DFT results

chalcopyrite MgSnP₂
functional: HSE06
calculated bandgap: 2.1 eV

ordered Mg₀.₇₅Cd₀.₂₅S (P4̄3m), -2.25% [001] uniaxial strain
functional: HSEsol
calculated bandgap: 3.7 eV